## fluorinated monoclinic HfO2(001), with 7.6 bridging F per nm², S atom (bonded to H and C, and to Hf of the surface; donating an H bond to O) of intact adsorbed EtSH, coverage 0.95 per nm²
r2SCAN ΔSCF on r2SCAN+rVV10 geometries results
remark: not checked against measurements; one of several forms of this termination; the surface is metastable, as it has a lower form
ΔE$_B$(S 2p3/2) relative to S bound to H and C in C₂H₅SH(g): -0.03 eV
initial-state part of the S 2p3/2 shift (relative to S bonded to H and C in gaseous EtSH): 1.52 eV
final-state (screening) part of the S 2p3/2 shift (relative to S bonded to H and C in gaseous EtSH): -1.55 eV